Simulation summary

Q: What does DFT (PBEsol) give for rhombohedral AsCaHZn(11-20) in R-3m (8.2 Å film)?
A: The electron affinity (EA) is 2.9 eV.